DFT results

Crystal; Space group; Case; Functional; Theoretical band-gap energy [eV]; observed
Ti5Al; Cmmm; -1.6% biaxial strain in the (001) plane; PBEsol; 0.00; -
AlLiO2; #194; P = 12 GPa; MS-B86bl; 4.82; -
AlYO2S; #99; (001) biaxial strain, ε_∥ = -3.6%, ε_⊥ = 0; PBE0; 5.61; -
MnMg3O4; #47; -1.6% biaxial strain parallel to (010); r2SCAN; 2.51; -
P; #166; -; LDA; 2.32; P (A17, Cmce): band gap = 0.3 eV
ScLaCd6; #123; -; TM; 0.00; -
Al5P2AsSb2; R3m; R3m order with 29% unlike pairs; HSE06; 1.03; -
WMnPb2O6; #12; ↑↑↓; HSE06; 2.09; -
Ni3Fe7; #12; -1% [001] uniaxial strain; HISS; 0.00; -
orthorhombic FeSi2; -; -; HSE06; 1.66; band gap = 0.85 eV (β, direct)
HfLu2SrO6; #148; +1% biaxial strain parallel to (0001); HSE06; 5.47; -
Mg2HgS2Te; #156; +0.5% [0001] uniaxial strain; HSE06; 0.37; -
InCuAu2; #119; -; HISS; 0.00; -
Zn4Pd3AgBa2; #21; -; r2SCAN; 0.00; -
VBiAs2; #160; -; LDA; 0.00; -
SnBa2I6; #166; in the Sr2SnI6 lattice; PBE0; 3.03; -